We ran r2SCAN+D3(BJ)-ATM on SrGeP2O8 (C2/m) (+1% uniaxial strain along [010]) and found that its mean electronic relative permittivity is 2.810 and its long-wavelength refractive index (mean over directions) is 1.676. We ran DFT-PBEsol on ZnC4H4Se3S (P1, triclinic) and found that its mean electronic relative permittivity is 4.343 and its long-wavelength refractive index (mean over directions) is 2.084. When AlGaTe3 (Cc, monoclinic) is calculated with DFT (r2SCAN) (remark: doubtful), the mean electronic relative permittivity is 8.001 and the long-wavelength refractive index (mean over directions) is 2.829. We ran r2SCAN+D3(BJ)-ATM on NaAg2ScCl6 (R-3) and found that its mean electronic relative permittivity is 3.484, its long-wavelength refractive index (mean over directions) is 1.867 and its birefringence (extraordinary less ordinary index) is 0.002. When MgHfGeO5 (Cmc2_1, orthorhombic) is calculated with DFT-PBEsol, the mean electronic relative permittivity is 3.905 and the long-wavelength refractive index (mean over directions) is 1.976. We ran DFT (LDA) on Mg2BN2Br (C2/c, monoclinic) (external pressure of 2 GPa) and found that its mean electronic relative permittivity is 3.800 and its long-wavelength refractive index (mean over directions) is 1.949. When SrLa2Te2F4 (I4/mmm, tetragonal) is calculated with EV93 (remark: doubtful), the mean electronic relative permittivity is 6.177 and the long-wavelength refractive index (mean over directions) is 2.485. When SrCdSn2O6 (R3, rhombohedral) is calculated with DFT (r2SCAN), the mean electronic relative permittivity is 3.967, the long-wavelength refractive index (mean over directions) is 1.992 and the birefringence (extraordinary less ordinary index) is -0.055. We ran r2SCAN+D3(BJ)-ATM on Ca2InSbO6 (C2/m, monoclinic) ((100) plane strained biaxially by -1.6%) and found that its mean electronic relative permittivity is 3.835 and its long-wavelength refractive index (mean over directions) is 1.958. We ran AM05 on BaCaBiTaO6 (R3) and found that its mean electronic relative permittivity is 5.309, its long-wavelength refractive index (mean over directions) is 2.304 and its birefringence (extraordinary less ordinary index) is -0.070. When Be2PN3 (Cmc2_1, orthorhombic) (external pressure of 10 GPa) is calculated with DFT (LDA), the mean electronic relative permittivity is 4.606 and the long-wavelength refractive index (mean over directions) is 2.146. When Cu3PS4 (Pmn21) (-1.5% biaxial strain in the (010) plane, other dimensions held) is calculated with DFT-PBEsol (remark: doubtful), the mean electronic relative permittivity is 10.19 and the long-wavelength refractive index (mean over directions) is 3.192. When half-Heusler ZrRhBi (+2% biaxial (001) strain at constant perpendicular cell length) is calculated with DFT-PBEsol (remark: doubtful), the mean electronic relative permittivity is 19.86 and the long-wavelength refractive index (mean over directions) is 4.456. When Fr2Na3Cl5 (C2/m, monoclinic) is calculated with DFT-PBEsol, the mean electronic relative permittivity is 2.647 and the long-wavelength refractive index (mean over directions) is 1.627. We ran DFT-PBEsol on Al2SnSe (I-42d, tetragonal) ((110) plane strained biaxially by +1%) (remark: doubtful) and found that its mean electronic relative permittivity is 13.82 and its long-wavelength refractive index (mean over directions) is 3.718. We ran DFT-PBEsol on LiAgCaPbBr6 (R3, rhombohedral) and found that its mean electronic relative permittivity is 4.374, its long-wavelength refractive index (mean over directions) is 2.091 and its birefringence (extraordinary less ordinary index) is -0.015. When Cs2CaICl3 (Immm, orthorhombic) is calculated with DFT (r2SCAN), the mean electronic relative permittivity is 2.525 and the long-wavelength refractive index (mean over directions) is 1.589. We ran DFT-PBEsol on ordered CaMg0.5Cd0.5O2 (Cmmm, orthorhombic) and found that its mean electronic relative permittivity is 4.428 and its long-wavelength refractive index (mean over directions) is 2.104. We ran DFT (r2SCAN) on BaCaOsO6 (P3) (remark: doubtful: two programs disagree under PBEsol) and found that its mean electronic relative permittivity is 6.099 and its long-wavelength refractive index (mean over directions) is 2.470. When AgAuZnCl4 (I-4, tetragonal) is calculated with PBEsol+D3(BJ), the mean electronic relative permittivity is 4.018 and the long-wavelength refractive index (mean over directions) is 2.004. We ran r2SCAN+D3(BJ)-ATM on GaPS2Se2 (P1, triclinic) and found that its mean electronic relative permittivity is 5.771 and its long-wavelength refractive index (mean over directions) is 2.402. We ran r2SCAN+D4 on Mg2Se3O (P2_1, monoclinic) (same cell size and shape as Mg2S3O) and found that its mean electronic relative permittivity is 7.753 and its long-wavelength refractive index (mean over directions) is 2.784. When In2Ga5N7 (I-4m2, tetragonal) is calculated with DFT-PBEsol (remark: doubtful), the mean electronic relative permittivity is 7.180, the mean lattice thermal conductivity at 300 K is 73.16 W/(m K), the lattice thermal conductivity across the c axis at 300 K is 90.77 W/(m K), the mean lattice thermal conductivity at 300 K with a single isotope of each element is 82.25 W/(m K) and the long-wavelength refractive index (mean over directions) is 2.680. When Pb2MgS3 (P-3m1, trigonal) is calculated with DFT-PBEsol (remark: doubtful), the mean electronic relative permittivity is 11.38, the mean lattice thermal conductivity at 300 K is 1.574 W/(m K), the lattice thermal conductivity across the c axis at 300 K is 1.439 W/(m K), the lattice thermal conductivity along the c axis at 300 K is 1.844 W/(m K), the mean lattice thermal conductivity at 300 K with a single isotope of each element is 1.577 W/(m K) and the long-wavelength refractive index (mean over directions) is 3.373.